{"formula": "antipolar orthorhombic Pbca Hf0.5Zr0.5O2 with cation fractions of 6.25% indium and 6.25% tantalum", "case": "stress-free, one quasi-random Hf14Zr14In2Ta2O64 cell", "xc": "r²SCAN+rVV10", "remark": "not checked against measurements", "shortest edge length of the pseudo-cubic unit cell [Å]": 5.007, "length of the middle pseudocubic axis [Å]": 5.064, "longest cell edge in the pseudocubic setting [Å]": 5.233}
{"formula": "antipolar Pbca phase of HfO2", "case": "clamped to the polar phase's (011) plane at -2% biaxial strain, in its own lowest orientation", "xc": "LDA", "remark": "not checked against measurements", "shortest edge length of the pseudo-cubic unit cell [Å]": 4.957, "length of the middle pseudocubic axis [Å]": 4.993, "longest cell edge in the pseudocubic setting [Å]": 5.079}